H8NC3Cl (P21/c), -1.2% uniaxial strain along [010] / r2SCAN+D3(BJ)-ATM / static relative permittivity: 4.0
layered perovskite lanthanum dititanate (P21) / GGA-PBEsol / static relative permittivity: 56.7 [observed: static permittivity = 60 (perovskite layer, ceramic)]
Cs4Au2PAs (Amm2) / GGA-PBEsol (remark: doubtful) / static relative permittivity: 15.0
Ca2SrUO6 (R-3) / PBEsol+U+D4 / static relative permittivity: 12.0
Na2Nb2Se3S (P3m1) / GGA-PBEsol (remark: doubtful) / static relative permittivity: 13.7
tetragonal magnesium fluoride, ε_biax = +1% in the (110) plane / r²SCAN / static relative permittivity: 5.2 [observed: unstrained MgF2 (P42/mnm): static permittivity = 5.5]
Mg2ZnO3 (I4/mmm), ε_biax = -0.5% in the (100) plane / GGA-PBEsol / static relative permittivity: 13.4
Ca2AlSbO6 (Fm-3m) / GGA-PBEsol / static relative permittivity: 162.4